Q: What does r2SCAN+rVV10 give for a surface N atom (bonded to 3 Si, and to O of the adsorbate; 1.5 Å below the adsorbate-free surface's top heavy atom) beside intact adsorbed O3 on amorphous Si$_{3}$N$_{4}$ with NH$_{2}$ and NH surface densities of 4.3 and 4.3 nm⁻², respectively (coverage 0.86 per nm²) (remark: one small patch, and a learned potential made the glass; the surface is metastable, as it has a lower form; at best metastable, as a reacted form is lower)?
A: The shortest N–Si bond is 1.86 Å, the largest bond length d(N–Si) is 1.94 Å and the length of the N-O bond to the adsorbed species is 1.43 Å.